1. Ga₃Al₅As₈ (space group Pm), neutral antisite As on the Ga sublattice (site 2 of 3), 64-atom cell, chemical potentials of the pure elements: DFT-PBEsol defect formation energy 2.02 eV
2. Ga₄AlAs₅ (space group I4̄m2), neutral As-site vacancy (site 1 of 3), 50-atom cell, chemical potentials of the pure elements: r2SCAN+D3(BJ) (remark: doubtful: it includes the strain energy of another functional's geometry) defect formation energy 4.29 eV
3. Ti2Pt2Se7Te (space group Pm), neutral Se vacancy (site 6 of 7), 24-atom cell, from the pure elements: optB88-vdW (remark: doubtful: it includes the strain energy of another functional's geometry) defect formation energy 1.56 eV
4. PtNi₆Ge (space group P6̄m2), neutral Ni-site vacancy (site 1 of 2), 24-atom cell, chemical potentials of the pure elements: PET-OMat-S (machine-learned potential) defect formation energy 1.14 eV
5. SnBiSbTe4, neutral Te-on-Sb antisite in a sheet, 28-atom cell, from the pure elements: BLYP (remark: doubtful: it includes the strain energy of another functional's geometry) defect formation energy 1.05 eV
6. Pt2NiAgCu8 (space group P2/m), neutral Cu vacancy (site 5 of 5), 24-atom cell, from the pure elements: DFT-r2SCAN defect formation energy 1.42 eV
7. SnGeSi₁₄ (space group R3m), neutral Si-site vacancy (site 7 of 14), 48-atom cell, chemical potentials of the pure elements: DFT-PBEsol (remark: doubtful: it relaxed to a cell whose proportions differ from the given one's by over 8%) defect formation energy 3.19 eV
8. HfAu₂ (space group I4/mmm), neutral antisite Au on the Hf sublattice, 27-atom supercell, Hf-rich conditions: MACE-MPA-0 (machine-learned potential) defect formation energy 2.43 eV